First-principles data

r2SCAN+rVV10 gives a surface Hf atom (bonded to 6 O, and to Cl of the adsorbate; 3.1 Å below the adsorbate-free surface's top heavy atom) beside intact adsorbed InCl3 on a-HfO₂ with OH coverage of 6.7 nm⁻² (adsorption density 0.84 nm⁻²) (remark: one small patch, and a learned potential made the glass) a length of the shortest hafnium–oxygen bond of 2.03 Å, a longest Hf–O bond length of 2.23 Å and a d(Hf–Cl_ads) of 2.67 Å.